{"formula": "a Si vacancy near the interface of SiO2 on 4H-SiC(11-20)", "case": "2.3 Å into the 4H-SiC from interface 1, at a site bonded to 4 C", "xc": "HSE06 hybrid DFT", "remark": "one site in one model; this method missed its lab check", "isotropic C-13 HFC of the atom with the most spin, q = -2 [MHz]": 57.9}